Calculated properties

At the DD-PBE0 on HSE06 geometries level, Pd on Al's site in wurtzite AlN (P63mc) (charge -2, spin 1/2, about Cs symmetry) shows a net spin on all the Al atoms of 0.03 electrons, a net spin on all the N atoms of 0.26 electrons and a net spin on all the Pd atoms of 0.71 electrons.
At the ωB97M-V/SMD//B3LYP-D4 level, water-induced Si–O bond scission in aqueous SiF3-OSiH3 (a molecular model of SiO2) (6 further explicit waters, in pure water, associative path) (remark: this method missed its lab check; rough, as its top isn't a saddle) shows a Gibbs energy barrier at 25 °C (largest rise from the reactants or any minimum reached first, even off the path) of 31.7 kJ/mol and a log10 of the Eyring rate per bond in s⁻¹ (25 °C, in pure water) of 7.2.
According to RPBE on rescaled r2SCAN geometries, P trapped at a vacancy of Al in PtAl2 (Fm-3m) (P next to 4 Pt and 6 Al) (remark: not checked against measurements; the lowest interstitial has a host atom off its site, which may take a high barrier to reach; in the undisturbed crystal it would dissolve less, bind to vacancies much more strongly and perhaps move faster) has a binding energy of interstitial P to the vacancy (positive if they attract, without zero-point energy) of 1.38 eV and a binding energy of interstitial P to the vacancy (positive if they attract, with zero-point energy from r2SCAN) of 1.37 eV.
According to HSE06 on r2SCAN geometries, an In atom (bonded to 5 O; 3.86 Å from the defect) at an O vacancy (charge 0; the missing O was bonded to 4 In; nearest metals In at 1.4 Å, In at 2.1 Å, In at 2.2 Å, In at 2.5 Å and In at 3.8 Å) in amorphous phase of In-Ga-Zn-O with 10:1:1 cation stoichiometry (remark: such values missed their lab check, which had only other elements; a learned potential made the glass; it may ionize in a larger cell; the sign means little, as η is near 1) has a quadrupole coupling C_Q of ¹¹⁵In of 266 MHz.
At the PBE0-D3(BJ)//ωB97X-D3(BJ) level, the gas-phase silylation YCp3 + SiH4 → Y(SiH3)Cp2 + CpH (remark: not checked against measurements; the saddle lies below the separated products) shows an activation enthalpy at 298 K (from separated reactants, singlet path) of 98.0 kJ/mol.
According to RPBE//r2SCAN+rVV10, the removal of one surface atom as CuCl(g) on initially bare Cu2O(111) after substitution of 7.3 O per nm², each by 2 Cl (1.24 nm² cell) (remark: not checked against measurements; a rebuilt layer, which a real surface needn't reach; an upper bound) has a removal energy (at the easiest site found, with any ligands taken from the surface) of 1.44 eV.
According to rev-vdW-DF2, Si3H8 on the Si-terminated IrSi(011) surface (axes b < a < c) with a precoverage of 7.6 Cl per nm² (1.57 nm² cell) has a longest Si-H bond length within the adsorbate of 1.50 Å and a Si-Si bond length within the adsorbate of 2.35 Å.
According to ωB97M-V/C-PCM//B3LYP-D4, the aqueous cleavage of the Ge-O bond of Ge(SiH3)3-OH (a cluster model of SiGe) by HCl (3 further explicit waters, etchant at 1 mol/L, its parts already together, associative path) (remark: this method missed its lab check; the change with temperature is unreliable) has a log10 of the Eyring rate per bond in s⁻¹ (80 °C, 1 mol/L of preassociated etchant) of 9.2.
At the ωB97M-V//r2SCAN+rVV10 with a CCSD(T) cluster correction level, the reaction Si-H* + AlCl3 → Si-AlCl2* + HCl (ligand exchange on a hydrogen-ended surface) on H:Si0.5Ge0.5(100)-2×1 (two H per dimer, one on each atom) (1.22 nm² cell) (remark: not checked against measurements; one random arrangement of the alloy) shows an activation barrier (from the adsorbed state) of 1.70 eV, a transition-state energy (relative to the separated reactants) of 0.89 eV, a reverse barrier (from the adsorbed products) of 0.32 eV and an overall barrier (largest rise from any state to a later one, desorption included) of 1.73 eV.
At the ωB97X-D3(BJ) level, the reactant complex of the gas-phase oxidative addition Pt(acac)2 + CH3OH → PtH(CH3O)(acac)2 (singlet; acac: acetylacetonate) shows an entropy at 298 K and 1 bar relative to the separated reactants of -133.6 J/(mol K) and a total Hirshfeld charge on the first reactant's atoms of 0.07 e.
According to LAK on r2SCAN geometries, a Zn atom (bonded to 4 O; 3.86 Å from the defect) at interstitial H (charge -1; as H on metal; nearest metals Zn at 1.6 Å, In at 1.8 Å, Zn at 2.3 Å, Zn at 3.3 Å and In at 3.4 Å) in amorphous indium-zinc oxide (1:2 In:Zn) (remark: such values missed their lab check; a learned potential made the glass; usually not the lowest form at this charge; the sign means little, as η is near 1) has a quadrupole coupling C_Q of ⁶⁷Zn of -20.2 MHz.
At the rev-vdW-DF2 level, SiH3N(CH3)2* dissociation into SiH2N(CH3)2* and H* on Si-terminated NiSi2(111) with 15.6 preadsorbed Ni atoms per nm² (1.15 nm² cell) shows a Si-H distance in the transition state (breaking bond) of 3.07 Å, a magnitude of the transition state's imaginary frequency (rigid slab) of 402 cm-1, a net Bader charge on the adsorbate in the transition state of -0.31 e and a zero-point correction to the forward barrier of -0.06 eV.
At the rev-vdW-DF2 level, an ordered monolayer of the thiol C12H23F3S (R-SH → RS* + ½ H2, R = 12,12,12-trifluorododecyl) on (111) face of bare platinum (5 molecules per nm², 1 per cell) (remark: this kind of calculation missed its lab check) shows a monolayer thickness (from the uncoated surface's top atom to the molecules', not counting H) of 16.3 Å.
At the rev-vdW-DF2 level, the reaction cyclo[CH(O)CHCHCHCH]* + O* → cyclo[CCHCH(O)CHCH]* + OH* on Ir(100) (remark: the barrier may be too low, as DFT didn't follow the whole path) shows a C-H distance in the transition state (breaking bond) of 1.64 Å, a H-O distance in the transition state (forming bond) of 1.05 Å, a magnitude of the transition state's imaginary frequency (rigid slab) of 133 cm-1, a net Bader charge on the adsorbate in the transition state of -1.13 e and a zero-point correction to the forward barrier of -0.11 eV.
According to optB88-vdW on rev-vdW-DF2 geometries, an ordered monolayer of the phosphonic acid C12H27O3P (R-PO(OH)2 → RPO3* + H2, R = dodecyl) on bare NiAl(110) (4.33 molecules per nm², 1 per cell) (remark: not checked against measurements) has a reaction energy per molecule (from the uncoated surface and the gas, negative if favourable) of -3.72 eV.
According to G0W0@ωB97X-D3(BJ)//ωB97X-D3(BJ), gaseous SnMe3(GeH3) (name: (germyl)trimethyltin) (remark: not checked against measurements) has a binding energy of occupied level 2 (counted from the highest, with levels of like energy grouped) of 10.2 eV, a binding energy of occupied level 3 (counted from the highest, with levels of like energy grouped) of 12.0 eV, a binding energy of occupied level 4 (counted from the highest, with levels of like energy grouped) of 13.9 eV, a binding energy of occupied level 5 (counted from the highest, with levels of like energy grouped) of 14.2 eV, a binding energy of occupied level 6 (counted from the highest, with levels of like energy grouped) of 14.9 eV and a binding energy of occupied level 7 (counted from the highest, with levels of like energy grouped) of 18.1 eV.
At the HSE06 level, a nearest-neighbor V_Ga–Al_Ga pair in GaN (net spin 1 μB at charge -2 and 0 μB at charge -3) (remark: such values missed their lab check) shows a relaxation energy (charge -2, from the geometry of charge -3) of 0.56 eV, a Huang Rhys factor (charge -2, from the geometry of charge -3) of 13, an effective phonon energy (charge -2, along the -2/-3 configuration coordinate) of 37 meV, a relaxation energy (charge -3, from the geometry of charge -2) of 0.65 eV, a Huang Rhys factor (charge -3, from the geometry of charge -2) of 14 and an effective phonon energy (charge -3, along the -2/-3 configuration coordinate) of 41 meV.
According to r2SCAN+rVV10, the reaction Ge-S + HBr → Ge-Br + H-S of one molecule with one Ge-S bond in non-crystalline GeS2 (at one 2.27 Å bond picked as typical, with the attacked Ge bonded to 4 S, and the leaving S to 2 Ge at an angle of 82° to the bond, at the transition state) (remark: a learned potential made the glass) has a distance from the attacked Ge to the leaving S of 2.71 Å, a distance from the attacked Ge to the molecule's Br of 2.52 Å, a distance from the molecule's Br to the transferred H of 2.55 Å and a distance from the leaving S to the transferred H of 1.35 Å.
According to r2SCAN+rVV10, a C atom (in C4H12NO3Si; bonded to 3 H and C; one of 2 alike) of the adsorbed product of the step O-SiH2(NEt2)* + O3 → O-SiH(NEt2)(OOOH)* (earlier: SiH2(NEt2)2 binds at O-H and loses NEt2 as HNEt2) on silanol-terminated SiO2 (α-cristobalite, (101) face) with 4.9 single ≡Si–OH sites per nm² (coverage 0.61 per nm²) (remark: the product may have lower forms) has a bond length C-H of 1.09 Å, a bond length C-C of 1.52 Å and a height above the adsorbate-free surface's top heavy atom of 1.6 Å.
At the TASK level, interstitial H near the interface of pseudomorphic In0.5Ga0.5As on InP(001) (3.4 Å into the InP from interface 1, bonded to 1 P at charge +1, bonded to 1 In at charge -1) (remark: one site in one model; a metastable level in HSE06; its depth differs with its charge; the same calculation in HSE06 missed its lab check) shows a transition level above valence band of In0.5Ga0.5As (0/-1) of 0.39 eV.
At the PBEsol level, Sc/W co-doped orthorhombic Pbcn HfO2 with 12.5% Sc and 6.25% W on the cation sites (stress-free, one quasi-random Hf26Sc4W2O64 cell) (remark: not checked against measurements) shows a shortest edge of the pseudocubic cell of 4.881 Å, a middle edge of the pseudocubic cell of 5.191 Å and a longest edge of the pseudocubic cell of 5.716 Å.
According to r2SCAN+rVV10, one NH3 molecule in silicon-rich hydrogenated amorphous silicon nitride (SiN:H) with 13% H (modelled as Si52N56H16) (at one cell's bottleneck, centred 1.72 Å from the nearest atom of the undisturbed glass, closest contact N to Si 1.77 Å, at the transition state) (remark: the glass is a bond-switching model; bonds of the glass change; for the intact gas, which may also react with the glass; the gas reacts beyond the saddle; a lower path may be missing) has a harmonic wavenumber of the guest with the glass held still (7th highest mode) of 950 cm-1, a harmonic wavenumber of the guest with the glass held still (8th highest mode) of 820 cm-1, a harmonic wavenumber of the guest with the glass held still (9th highest mode) of 730 cm-1, a harmonic wavenumber of the guest with the glass held still (10th highest mode) of 550 cm-1 and a harmonic wavenumber of the guest with the glass held still (11th highest mode) of 380 cm-1.
At the rev-vdW-DF2 level, the reaction ZrCp2Cl2* + Si* → ZrCp2Cl* + SiCl* on Si-terminated ZrSi2(021) (axes c < a < b) (remark: this method puts whole depositions too far uphill) shows a reaction energy (each species adsorbed separately) of 0.03 eV.
At the HSE06 level, the C_i defect in rhombohedral LaAlO3 (remark: r2SCAN misplaces the host's 4f levels; a lower state may be missing; the host's gap may be too narrow; this method missed its lab check) shows a transition level above valence band (+4/+2) of 2.61 eV, a transition level below conduction band (+4/+2) of 2.87 eV, a transition level above valence band (+2/0) of 3.17 eV, a transition level below conduction band (+2/0) of 2.31 eV, a transition level above valence band (0/-1) of 3.66 eV and a transition level below conduction band (0/-1) of 1.82 eV.